OFR2 run on Zr₃ZnIn₂ in P4/mmm, (110) facet, 8.7 Å film finished: vacuum work function = 3.84 eV